- interstitial H in amorphous Sn-Zn oxide (Sn:Zn = 1:1), 155-atom sample no. 1: HSE06 + transition-state theory with r²SCAN prefactors (remark: a learned potential made the glass; the activation energy is too high, to judge by measurements on In-Ga-Zn oxides) log10 of the defect's diffusivity in cm²/s (charge +1, at 100 °C) -20.0, log10 of the defect's diffusivity in cm²/s (charge +1, at 200 °C) -16.0, log10 of the defect's diffusivity in cm²/s (charge +1, at 300 °C) -13.4, log10 of the defect's diffusivity in cm²/s (charge +1, at 400 °C) -11.5
- interstitial H in amorphous In-Hf-Zn oxide (In:Hf:Zn = 3:1:2), 145-atom sample no. 3: HISS + transition-state theory with r²SCAN prefactors (remark: a learned potential made the glass; the activation energy is too high, to judge by measurements on In-Ga-Zn oxides) log10 of the defect's diffusivity in cm²/s (at 100 °C, Fermi level at the conduction band minimum, with trapping at charge -1) -19.5, log10 of the defect's diffusivity in cm²/s (at 200 °C, Fermi level at the conduction band minimum, with trapping at charge -1) -15.6, log10 of the defect's diffusivity in cm²/s (at 300 °C, Fermi level at the conduction band minimum, with trapping at charge -1) -13.1, log10 of the defect's diffusivity in cm²/s (at 400 °C, Fermi level at the conduction band minimum, with trapping at charge -1) -11.3
- H_i in a-In-Sn-Zn-O (In:Sn:Zn = 1:1:1), averaged over samples: HISS + transition-state theory with r²SCAN prefactors (remark: a learned potential made the glass; the activation energy is too high, to judge by measurements on In-Ga-Zn oxides) log10 of the defect's diffusivity in cm²/s (charge +1, at 100 °C) -21.5, log10 of the defect's diffusivity in cm²/s (charge +1, at 200 °C) -17.2, log10 of the defect's diffusivity in cm²/s (charge +1, at 300 °C) -14.4, log10 of the defect's diffusivity in cm²/s (charge +1, at 400 °C) -12.4
- interstitial H in amorphous In-Ga oxide (In:Ga = 1:1), 180-atom sample no. 4: DD-PBE0 + transition-state theory with r²SCAN prefactors (remark: a learned potential made the glass; the activation energy is too high, to judge by measurements) log10 of the defect's diffusivity in cm²/s (charge +1, at 100 °C) -18.3, log10 of the defect's diffusivity in cm²/s (charge +1, at 200 °C) -14.6, log10 of the defect's diffusivity in cm²/s (charge +1, at 300 °C) -12.3
- H_i in a-In-Ga-Zn-O (In:Ga:Zn = 3:1:1), averaged over samples: HSE06 (relaxed in HSE06) + transition-state theory with r²SCAN prefactors (remark: a learned potential made the glass; the activation energy is too high, to judge by measurements) log10 of the defect's diffusivity in cm²/s (charge +1, at 100 °C) -18.0
- H_i in a-In-Si-Zn-O (In:Si:Zn = 3:1:2), simulation cell of 145 atoms, sample ID 6: HSE06 (relaxed in HSE06) + transition-state theory with r²SCAN prefactors (remark: a learned potential made the glass; the activation energy is too high, to judge by measurements on In-Ga-Zn oxides) log10 of the defect's diffusivity in cm²/s (charge +1, at 100 °C) -16.1, log10 of the defect's diffusivity in cm²/s (charge +1, at 200 °C) -13.1, log10 of the defect's diffusivity in cm²/s (charge +1, at 300 °C) -11.1, log10 of the defect's diffusivity in cm²/s (charge +1, at 400 °C) -9.8
- interstitial H in amorphous In-Sn oxide (In:Sn = 5:1), mean over samples: r²SCAN + transition-state theory (remark: a learned potential made the glass; the activation energy is too high, to judge by measurements on In-Ga-Zn oxides) log10 of the defect's diffusivity in cm²/s (charge +1, at 100 °C) -19.3, log10 of the defect's diffusivity in cm²/s (charge +1, at 200 °C) -15.6, log10 of the defect's diffusivity in cm²/s (charge +1, at 300 °C) -13.1, log10 of the defect's diffusivity in cm²/s (charge +1, at 400 °C) -11.4
- a-SnO2:H_i, simulation cell of 156 atoms, sample ID 4: HSE06 (relaxed in HSE06) + transition-state theory with r²SCAN prefactors (remark: a learned potential made the glass; the activation energy is too high, to judge by measurements on In-Ga-Zn oxides) log10 of the defect's diffusivity in cm²/s (charge +1, at 100 °C) -18.1, log10 of the defect's diffusivity in cm²/s (charge +1, at 200 °C) -14.7, log10 of the defect's diffusivity in cm²/s (charge +1, at 300 °C) -12.4, log10 of the defect's diffusivity in cm²/s (charge +1, at 400 °C) -10.8